| Compound | Symmetry | Case | Method | Mean distance to the closest neighbouring atom [Å] | Distance from platinum to the closest atom in its first coordination shell [Å] | Longest Pt bond length in the first coordination shell [Å] |
|---|---|---|---|---|---|---|
| intermetallic FePt₃Ni₂ | No. 10 | +1.6% (001) biaxial strain, out-of-plane dimension fixed | PBEsol | 2.632 | 2.626 | 2.721 |